First-principles data

tetragonal (P42/nmc) ZrO2 with Ti on 6.25% of the cation sites, clamped to the polar phase's (001) plane at -2% biaxial strain, in its own lowest orientation, one quasi-random Zr30Ti2O64 cell by r2SCAN+rVV10 (remark: this method missed its lab check) → energy above the polar Pca2_1 film 12.3 meV per formula unit
otherwise clean Si(001)-(2×1) surface, reaction Cl* + H* → HCl(g) (recombinative desorption) at the two atoms of one dimer (Si-Cl and Sn-H), 2.36 nm² supercell by HSE06-D3(BJ)//r2SCAN+rVV10 (remark: r2SCAN+rVV10 missed its lab check on barriers) → reaction barrier 1.87 eV, reverse barrier from the adsorbed products 0.20 eV, overall activation energy, largest rise from any state to a later one, with desorption included 2.04 eV
gaseous Mo(O)Me⁻, triplet, anion of: methyloxomolybdenum by ωB97X-D3(BJ) (remark: a ground state's spin is unsure) → zero point energy (ZPE) 0.980 eV, minimum harmonic frequency ω<sub>min</sub> 115 cm^-1, maximum harmonic vibrational wavenumber 3103 cm^-1
AsH<sub>2</sub> + H⁺ + 2e⁻ channel in the electron ionization of gas-phase AsH<sub>3</sub> by B2GP-PLYP-D3(BJ)//ωB97X-D3(BJ) (remark: this method's mean absolute error is over its lab check's limit) → thermochemical threshold E<sub>th</sub>(0 K) 16.61 eV
4H-SiC [P63mc], Re on Si's site, on the quasi-cubic site of Si, net spin 2 μB at charge +1 and 1 μB at charge 0 by HSE06 (remark: such energies were too low in their lab check) → vertical photoluminescence energy for electron capture at charge +1 0.91 eV, vertical electron photoionization energy of the defect in charge state 0 1.47 eV, vertical luminescence energy for valence-band hole capture, initial defect charge 0 1.67 eV, vertical absorption energy for exciting a valence band electron to the defect at charge +1 2.23 eV
free-standing puckered SnSe ML with Zn at one Sn site by r2SCAN+rVV10 (remark: a lower bound, as the guest's own compounds aren't counted; not checked against measurements) → Sn-rich formation energy for charge state q = 0, with zinc supplied from its hcp metal -0.14 eV, Se-rich formation energy for charge state q = 0, with zinc supplied from its hcp metal -0.79 eV
a-InZnO (In:Zn = 1:2), O atom (bonded to 2 In and 2 Zn; 3.41 Å from the defect) at interstitial H (charge +1; as a hydroxyl; nearest metals Zn at 2.5 Å, In at 2.5 Å, In at 2.7 Å, In at 2.7 Å and In at 2.8 Å) by LAK on r2SCAN geometries (remark: such values missed their lab check; a learned potential made the glass) → nuclear quadrupole coupling constant C_Q of ¹⁷O -1.88 MHz
nickel disilicide(210) [Fm-3m], outer planes as cut: Si2/Ni/Si2/Ni at depths of 0.0/0.6/1.2/1.8 Å by r2SCAN+rVV10//rev-vdW-DF2 (remark: not checked against measurements) → γ<sub>surf</sub> (at mid-range chemical potentials) 1.6 J/m2
reaction OH* → H* + O* on Si-terminated tetragonal MoSi2(112) precovered with 14.5 O per nm², supercell area of 1.24 nm² by rev-vdW-DF2 (remark: this method missed its lab check on clean surfaces' barriers; the surface itself rearranges; the layer has a lower arrangement that the search missed; counts from the reactant's rearranged layer; the top may be too high, as its layer is in a higher form than the reactant's; may include a further rebuilding of the surface) → reverse E<sub>a</sub> relative to isolated adsorbed products 1.54 eV
PbMgCa [Pnma], r2SCAN-relaxed structure, b < a < c by HSE06 (remark: its Fermi surface is small, so slight doping could change this greatly) → ballistic-limit conductance per cross-sectional area, current crossing the (001) plane 0.00799 ×10¹⁵ S/m², ballistic-limit conductance per cross-sectional area, current crossing the (100) plane 0.00808 ×10¹⁵ S/m², ballistic-limit conductance per cross-sectional area, current crossing the (010) plane 0.00616 ×10¹⁵ S/m², ballistic-limit conductance per cross-sectional area, current crossing the (110) plane 0.00740 ×10¹⁵ S/m², ballistic-limit conductance per cross-sectional area, current crossing the (101) plane 0.00898 ×10¹⁵ S/m², ballistic-limit conductance per cross-sectional area, current crossing the (011) plane 0.00646 ×10¹⁵ S/m²
hydroxylated monoclinic HfO2(-111), with 2.3 terminal OH and 2.3 bridging OH per nm², reaction O-H* + HfCp2Me2 → O-Hf(C5H5)2Me* + CH4 (first ligand exchange), 1.31 nm² cell by HSE06-D3(BJ)//r2SCAN+rVV10 (remark: r2SCAN+rVV10 missed its lab check on barriers) → activation energy from the adsorbed state 0.40 eV, E<sub>TS</sub> relative to separated reactants -0.98 eV, reverse barrier from the adsorbed products 2.12 eV, overall activation energy, largest rise from any state to a later one, with desorption included 0.40 eV
HfS<sub>2</sub> bilayer with antiparallel layers shifting laterally from AbC AcB to AbC BaC stacking order, with +4% biaxial strain applied, stacking notation starts at the bottom, capitals mark anions by rev-vdW-DF2 (remark: not checked against measurements; sensitive to the choice of valence shells) → binding energy between the layers 16.37 meV/Å², sliding barrier ΔE 12.93 meV per unit cell, interlayer slip barrier per unit interface area 1.055 meV/Å², maximum interfacial shear stress between the sliding layers 245 MPa
pristine TiN(100) after an uptake of 2.8 O atoms nm⁻², recoil ejection of TiO from the surface, surface-normal impulse toward the vacuum on all of TiO, linked to the slab by 5 Ti–N bonds, its Ti located 1.65 Å below the uppermost atom, 0.71 nm² cell at 0 K by r2SCAN (remark: not checked against measurements) → ΔE for removal of neutral TiO to infinity (all atoms frozen) 7.42 eV
wurtzite cadmium sulfide, Co on the Cd site (Co<sub>Cd</sub>), atoms exchanged with reservoirs of the pure elements by rev-vdW-DF2 with HSE06 band edges (remark: not checked against measurements) → energy of defect formation with the Fermi level at the gap centre 1.24 eV, equilibrium charge state for a mid-gap Fermi level 0.00 e
Si<sub>2</sub>H<sub>6</sub>/θ-TaN(0001), bare Ta termination, coverage 1.12 per nm², reacted: split into 2 × SiH3 (on Ta), 1 Si-Si bond opened by r2SCAN+rVV10 (remark: this method missed its lab check; the surface is metastable, as it has a lower form; other products may be lower) → reactive adsorption energy relative to the gas-phase molecule (negative = exothermic) -6.02 eV
a-InGaZnO (In:Ga:Zn = 2:3:1), O atom (neighbours Ga at 1.84 Å (which has 4 O), Ga at 1.85 Å (4 O), In at 2.16 Å (4 O); 2.43 Å from the defect) at an O vacancy (charge +1; the missing O was bonded to 2 In and 1 Ga; nearest metals In at 2.3 Å, In at 2.4 Å, Ga at 2.9 Å, In at 3.0 Å and Zn at 3.4 Å) by HSE06 on r2SCAN geometries (remark: a learned potential made the glass; it may ionize in a larger cell; this form is never the stable one in HSE06) → s-orbital spin population in the atom's PAW sphere 0.014 electrons, p-electron spin moment of the atom within its PAW sphere 0.034 electrons